Pca2_1 HfO2 (010) slab in vacuum (6 cation layers), unpassivated film, in-plane lattice biaxially strained by +3%, c is the polar axis / r²SCAN+rVV10 (remark: not checked against measurements; it may have no barrier to the lower form; only metastable) / polar displacement at the film center normalized to the bulk value (along the bulk polar direction): 122 % / mid-film cation–anion polar displacement (in-plane magnitude): 0.308 Å / magnitude of the relative cation–anion displacement along the surface normal in the middle of the slab: 0.000 Å
a free-standing (001) film of 3 cation layers cut from polar orthorhombic (Pca21) Hf0.5Zr0.5O2, polar axis c, Hf and Zr in alternate planes, with 2 H2O taken up on each face and 1 × (H⁺ taken off on the positive face and H⁺ added on the negative face) per 26 Å² cell / r²SCAN+rVV10 (remark: not checked against measurements) / polar displacement at the film center normalized to the bulk value (along the bulk polar direction): 106 % / mid-film cation–anion polar displacement (in-plane magnitude): 0.036 Å / out-of-plane cation displacement relative to the anions at the slab centre (towards the positive face): 0.306 Å